Calculated properties

HSE run on Cd₄MnS₄Se (I-4), (100) surface, d_slab = 18.3 Å finished: maximum site-projected spin moment = 4.495 μB